Calculated properties

* Fe8Ir (I4/mmm), u: 0.0, j: 0.0, double counting: fixed, kelvin: 600, wavelength: 248: r2SCAN+DMFT at 600 K with U = 0 eV, J = 0 eV and a fixed double counting, paramagnetic, from the conductivity under 0.5 eV plasma energy from the DMFT conductivity integrated up to 0.5 eV 7.03 eV
* orthorhombic BaY$_{2}$Te$_{4}$ (Pnma): hybrid DFT (HSE06) formation energy per atom -1.82 eV atom⁻¹
* cubic Sc$_{3}$Se$_{3}$S (I4$_{1}$32): r2SCAN+rVV10 G 46 GPa, Young's modulus E 112 GPa
* hexagonal Sr$_{3}$In (P6$_{3}$/m): DFT (PBEsol) G 9 GPa, Young's modulus E 23 GPa
* Pm6CdIn5 (Immm): DFT (r2SCAN) (remark: 4f levels left out) calculated electronic band gap 0.00 eV
* monoclinic SrBiBS$_{4}$ (C2/m): r2SCAN+rVV10 crystallographic density D$_{x}$ 4.48 g/cm3, formation energy ΔE$_{cp}$ relative to the most competing phases 18 meV/atom, cohesive energy E$_{c}$ 4.35 eV atom⁻¹
* hexagonal Cu$_{3}$In (P6$_{3}$/mmc): DFT (r2SCAN) crystallographic density D$_{x}$ 9.18 g/cm3, formation energy ΔE$_{cp}$ relative to the most competing phases 20 meV/atom, cohesive energy E$_{c}$ 3.53 eV atom⁻¹, density of states at the Fermi level 0.32 per eV per atom
* As2Te2Se (R-3m): HSE06+D3 net magnetic moment μ 0.00 Bohr magnetons per atom
* rock-salt HfC (Fm-3m): DFT (PBEsol) smallest principal value of the phonon-limited resistivity tensor at 300 K 13.35 uOhm cm, ratio of the resistivity along the least conductive direction to that along the most conductive 1.00, resistivity due to phonon scattering at 77 K, calculated with Ziman's formula 1.00 uOhm cm, phonon-limited TCR at 300 K 0.513 % per K, Drude scattering time τ at 300 K 29.1 fs, DFT-PBEsol intraband plasma frequency 3.55 eV
* triclinic Li$_{3}$Bi$_{5}$(PO$_{4}$)$_{6}$ (P1), element: P, site: P3: the Bethe-Salpeter equation for an X-ray absorption spectrum (on r2SCAN's bands) (remark: at one of P's 6 sites) P K-edge XANES first-peak cross section (BSE) 0.79 Mb
* orthorhombic Cu$_{2}$GeTe$_{2}$Se (Cmc2$_{1}$): Boltzmann equation in r2SCAN (remark: without scattering by electrons) lattice thermal conductivity anisotropy κ$_{max}$/κ$_{min}$ at 300 K (r2SCAN) 1.2, lattice thermal conductivity along the least conductive direction at 300 K (r2SCAN) 4.46 W/m-K, orientation-averaged phonon thermal conductivity at 300 K from r²SCAN Boltzmann transport calculations 4.84 W/m-K
* orthorhombic Ti$_{3}$O$_{3}$N$_{2}$ (Cmcm): hybrid DFT (HSE06) a-axis lattice thermal conductivity at 300 K (BTE, HSE06) 10.92 W/m-K, κ$_{lat}$ along the b axis at 300 K from the phonon Boltzmann equation in HSE06 8.93 W/m-K, κ$_{L}$ along c at 300 K (HSE06, phonon BTE) 11.08 W/m-K, phonon mean free path at 50% cumulative lattice thermal conductivity at 300 K (BTE, HSE06) 59.6 nm, isotopically pure mean κ$_{L}$ at 300 K (HSE06, BTE) 10.34 W/m-K, four-phonon scattering fraction for heat-carrying phonons at 300 K (BTE, HSE06) 8.0 %
* tetragonal AgMg$_{2}$AlTe$_{4}$ (I$\bar{4}$2m): r2SCANh, of the electrons alone, at long wavelengths birefringence magnitude 0.043, RI 2.406
* tetragonal La$_{2}$SnTe (I4$_{1}$/amd), temperature: 300, grain: 20: hybrid DFT (HSE06) (remark: without scattering by electrons; metallic, and in good metals electrons carry most of the heat; the lattice part leaves out scattering by electrons, so may be too high) largest eigenvalue of the κ$_{l}$ tensor at 300 K (HSE06 + BTE) 20.04 W/m-K, isotopically pure mean κ$_{L}$ at 300 K (HSE06, BTE) 19.01 W/m-K, a-axis lattice thermal conductivity at 300 K (BTE, HSE06) 20.04 W/m-K, κ$_{lat}$ along the b axis at 300 K from the phonon Boltzmann equation in HSE06 20.04 W/m-K, κ$_{L}$ along c at 300 K (HSE06, phonon BTE) 14.67 W/m-K
* orthorhombic Sr$_{4}$Fe$_{4}$O$_{11}$ (Cmmm): DFT (r2SCAN) G 80 GPa, Young's modulus E 204 GPa
* TbNi(SO4)(OH)3 (Pnma): r2SCAN+U (remark: 4f moments left out) net magnetic moment μ 0.00 Bohr magnetons per atom